Calculated properties

Compound  Theory  Energy relative to the initial configuration [eV]
Si: silicon with 1 B and 1 H added, and 3 Si removed, structure f21fdb  Ours   (PBEsol)  -0.32
Al2O3: the α-Al2O3(0001) surface with 2 F and 2 H added, structure ed6f06  Ours   (PBEsol)  0.98